Simulation summary

Ba₂SrIn₃Si₃H₃ [No. 146] | r²SCAN | formation enthalpy -0.45 eV/atom
H₈Ni₃P₂O₁₂ [No. 14] | r2SCAN+rVV10 | volume per atom 8.1 Å³ per atom
CsNa2BiSe4 [I-42m] | HSE | calculated bandgap 1.81 eV
cubic potassium hexabromotellurate | GGA-PBEsol | hole conductivity effective mass (directional harmonic mean) 1.560 m₀
Al₆NP₄As [No. 156] | GGA-PBEsol | formation enthalpy -0.52 eV/atom
C₁₄H₂₄N₂NiO₁₅P₄ [No. 15] | rVV10 (remark: doubtful) | maximum first-shell bond length around oxygen 1.734 Å
MoCr₂Ge [No. 40], biaxial ε∥ = -2%, (010) plane | r²SCAN | maximum first-shell bond length around molybdenum 2.916 Å | (010) out-of-plane strain 1.658 %
Cs2MoOCl5 [I4mm] | r²SCAN | hole conductivity effective mass (directional harmonic mean) 2.869 m₀ | highest spin moment of any atom 0.874 Bohr magnetons
TeO₂Br₂ [No. 123] | rMGGAC | DOS near EF (about ±0.2 eV) 0.434 states/eV per atom
RbNiO₆I [No. 149] | LC-ωPBE | calculated bandgap 8.50 eV
LaAlGeN₂O₂ [No. 156] | GGA-PBEsol | formation enthalpy -1.23 eV/atom
RbKNaAgF₆ [No. 216] | SevenNet-0 (machine-learned potential) | polycrystalline P-wave velocity 3.688 km s⁻¹ | aggregate shear-wave velocity VS 1.980 km s⁻¹ | Debye temperature (elastic) 257.5 K